First-principles data

formula & space group & system & method & remark & result \\
\hline
Te-doped Si (Fd-3m, 3.12 at.% substitutional Te, 1.5×10²¹ cm⁻³) & - & periodic array of neutral dopants, at the undoped r2SCAN lattice, no spin-orbit coupling & r²SCAN & not checked against measurements; the mass is rough, as the band is strongly mixed & carrier group velocity at the Fermi surface divided by that of the pristine host band, corrected for the array's zone folding 0.97 \\
Al & Fm-3m & W-O pair (W on Al's site and interstitial O), 108-site supercell, 5.23 Å apart, sharing no host neighbours, O beside 4 Al & RPBE on rescaled r2SCAN geometries & not checked against measurements; takes r2SCAN's k-mesh correction, which is too large for this functional; may not be converged with the k-mesh & binding energy E$_{b}$ (positive values indicate an attractive interaction) 0.071 eV \\